HSE run on nitrogen incorporated in place of oxygen in a low-density amorphous InGaZnO4 network (mass density 4.75 g/cm³), at an O site originally bonded to Zn at 2.06 Å, In at 2.07 Å, In at 2.09 Å (remark: a learned potential made the glass; not checked against measurements, and a related check on crystals missed; one site in one model) finished: transition level above valence band (+1/-1) = 1.38 eV
ωB97M-V//r2SCAN+rVV10 run on amorphous SiO2 surface with an OH density of 4.1 nm⁻², etch step (*O)3SiF + HF(g) → (*O)2SiF2 + *OH (HF breaking the Si-O back bond, with a neighbouring group of the surface as the proton's relay), at a site where one Si atom starts bonded to F at 1.59, O at 1.60, O at 1.63, O at 1.63 Å, 1.45 nm² cell (remark: not checked against measurements; one patch of a glass that a learned potential made; one site of one small amorphous model; the reference surface relaxed to a lower form; the surface is metastable, as it has a lower form) finished: adsorption energy before reaction (negative if bound) = -0.62 eV, reaction energy (from the separated reactants to the product) = -1.47 eV, reaction energy (from the separated reactants to the product, at the best site found) = -1.61 eV